Computed values

Calculations on a CoCuAs4(110) slab in P-1 (11.6 Å thick film) with GGA-PBE yield a vacuum work function of 4.77 eV. With GGA-PBE, we obtain for the (100) surface of Rb3PtO2 in P42/mnm (13.0 Å film) a surface energy γ of 0.37 J/m2. With DFT-LDA, we obtain for a 2D form of ZrSeTe in P-3m1 (1-layer) a density of states N(E) averaged over approximately E_F ± 0.2 eV of 0.259 states/eV per atom. Calculations on a sheet of WSSe in Cm (3 layers) with HSE06@PBE (remark: doubtful) yield an ionization energy of 5.16 eV. With GGA-PBE, we obtain for the neutral point defect V(Se) (site 3 of 5) in Pb5Sn3Se8 in P2/m (supercell size: 32 atoms) (remark: doubtful) a net spin magnetisation per cell of 0.000 μB. With r2SCAN+D3(BJ), we obtain for ordered GaTe0.5Se0.5 in R3m a cell volume per atom of 27.4 Å³ per atom. With r²SCAN, we obtain for N substituting for C (next to 6 Ta) in TiTa3Al2C2 in P3m1 (1 in 8) a substitution energy of -0.46 eV. With GGA-PBE, we obtain for a neutral Ge vacancy (site 2 of 6) in Ge6Si in C2/m (42-atom cell) an avg. 1NN radial relaxation around the defect (+ outward, − inward) of -0.354 Å and a maximum atomic displacement in the host lattice of 0.425 Å.